RPBE//r2SCAN+rVV10 gives the etch step *AlF2 + HCl(g) → *AlF2-Cl + H (on 1 O) (HCl splitting its H-Cl bond) on fluorinated α-Al2O3(0001), with 5.1 terminal F and 5.1 bridging F per nm² (1.37 nm² cell) (remark: not checked against measurements) an activation energy from the adsorbed state of 0.75 eV, a relative TS energy (separated reactants = 0) of 0.89 eV, a reverse barrier height of 0.70 eV and an overall forward barrier (maximum energy rise between any two states in reaction order) of 0.89 eV.

r2SCAN-D4//ωB97X-D3(BJ) predicts that gaseous As(iPr)3 (name: triisopropylarsine) has an adiabatic ionization energy of 7.22 eV.

B2GP-PLYP-D3(BJ)//ωB97X-D3(BJ) gives gaseous AgO (name: silver monoxide) (remark: this method's mean absolute error is over its lab check's limit) an EA (adiabatic) of 1.26 eV.

RPBE predicts that interphase-boundary diffusion of Pd along the coincidence-matched Cu(111)/Ru(0001) interface (heterointerface cell of 13:12 surface cells at 16.1°, Ru lattice strained to fit by -2.7% and -2.7%) (remark: the same calculation in r2SCAN missed its lab check; an idealized interface) has an E(substitutional Pd) − E(most stable Pd state there) of 0.00 eV and an E(Pd_Cu + V_Cu pair) − E(most stable Pd state there) of 0.78 eV.